Computed values

| formula | space group | method | energy of formation [eV/atom] |
|---|---|---|---|
| tetragonal Co₂LaB₂N | I4/mmm, No. 139 | r²SCAN | -0.69 |